Computed values

[WC] InGaAlP3 [Cm], (010) surface, 7.9 Å film: ionization potential = 5.42 eV